Computed values

A Ru-for-Co substitution in CoPtCu in P3m1 (with 25% ruthenium) was studied in PBE, where its electronic density of states near the Fermi level (within about 0.4 eV) equals 1.001 states/eV per atom, its spin polarization near E_F equals -37.96 %, its net μ_spin per cell equals 7.035 Bohr magnetons and its highest spin moment of any atom equals 1.760 Bohr magnetons.

wurtzite SiGe in P63mc was studied in r²SCAN, where its cell volume per atom equals 21 Å³/atom.

MgCdS2 in P3m1 was studied in r²SCAN, where its calculated width of the largest electronic gap close to E_F equals 2.493 eV and its calculated energy separation between the highest filled and lowest empty states equals 2.493 eV.

Within WC, a (10-10)-oriented TaMo3N4 surface in P-3m1 (9.9 Å slab) is found to have an electronic density of states near the Fermi level (within about 0.2 eV) of 0.489 states/eV per atom.

Within GLLB-SC, a sheet of BN in P-6m2 (1 layer) (remark: doubtful) is found to have an electron effective mass of 1.31 m_e.

Ni2CuSn in Ama2 was studied in MACE-MPA-0 (machine-learned potential), where its lowest ω_opt(Γ) (< 0 if imaginary) equals 81.61 1/cm.

Within LDA, CaMgRh4O8 in F-43m is found to have a cell volume per atom of 11 Å³/atom.

Within PET-OMAD-S (machine-learned potential), ZnSnPAs in R3m is found to have an elastic constant C44 of 26.87 GPa.